Computed values

Formula; Space group; System; Functional; Average electron effective mass [m_0]
RbAgS; P4/nmm; on the lattice of RbNaS; DFT (PBEsol); 0.17